Computed values

Ca3NdO4 [R-3m, #166] was studied in DFT (r2SCAN), where its shear modulus G equals 81 GPa and its modulus of elasticity equals 200 GPa.

Within r2SCAN with independent particles and PBE0's gap, Ba7SrCaSi12O15(CN2)6N8 [P1, #1] (gap: own, wavelength: 546, thickness: 500) is found to have a spread in the absorption edge across light polarizations of 0.61 eV, a linear absorption coefficient at a wavelength of 546 nm of 0.00 per μm, a theoretical maximum solar cell efficiency for a film 500 nm thick of 0.0 %, a high-frequency dielectric constant ε∞ in the independent-particle approximation of 3.00 and a Vd of 50.4.

palladium monoantimonide (PdSb) [I4/m, #87] (spin polarization neglected) was studied in DFT (r2SCAN), where its E_form equals -0.2 eV atom⁻¹.

Within r2SCAN+rVV10, RbCu2I3 [Cmcm, #63] is found to have an incompressibility of 18 GPa.

Within r2SCAN+rVV10, In3Se [R-3m, #166] is found to have a cell volume per atom of 26 Å³ per atom.

Au2InGaTe4 [I222, #23] (temperature: 600, bands: hse06, carriers: holes, doping: 19) was studied in AMSET without the carriers' screening of phonons (r2SCAN's bands fitted to HSE06's, with spin-orbit coupling), where its AMSET-predicted Seebeck coefficient α at nh = 10¹⁹ cm⁻³ and T = 600 K equals 504 μV/K, its AMSET-calculated p-type power factor maximized over carrier concentration at 600 K equals 21.5 μW/(cm K²), its doping-optimised p-type AMSET power factor along the most favourable axis at 600 K equals 39.2 μW/(cm K²), its p-type power factor anisotropy at 600 K (AMSET, best-axis peak over worst-axis value at the same doping) equals 3.2 and its ZT_max (p-type, T = 600 K, κph assumed) equals 0.83.

Within DFT (r2SCAN), LaCrS3 [Pnma] is found to have an E_form of -1.8 eV atom⁻¹.

Within DFT (r2SCAN), Pd5CuHg3 [I4mm, #107] is found to have a cell volume per atom of 16 Å³ per atom.

The (001) surface of Li2Cu7V3Te12 [Cmm2] was studied in DFT (r2SCAN), where its surface energy σ equals 0.1 J/m².

Within DFT (r2SCAN), zinc germanium dinitride (ZnGeN2) [Pmc2_1, #26] (temperature: 300, grain: 20) is found to have a lattice thermal conductivity along the c axis at 300 K (BTE, r2SCAN) of 72.91 W/m·K.

Within DFT (r2SCAN), rocksalt radium oxide is found to have a ρ_calc of 8.54 g/cm³, an energy relative to the most stable decomposition products of -548 meV/atom and a cohesive energy Ec of 4.68 eV atom⁻¹.

rocksalt stannous selenide [Fm-3m, #225] was studied in hybrid DFT (HSE06) (remark: without spin-orbit coupling), where its computed bandgap energy equals 0.0 eV. Experimentally, SnSe (orthorhombic, Pnma) has a band gap of 0.9 eV.